r2SCAN+rVV10 predicts that neutral interstitial sulfur (Sᵢ) in Cu₃PS₄ (P4̄3m, #215) (simulation box of 32 atoms) has an electronic DOS in a window of about ±0.4 eV centered on the Fermi energy of 0.377 states/eV per atom.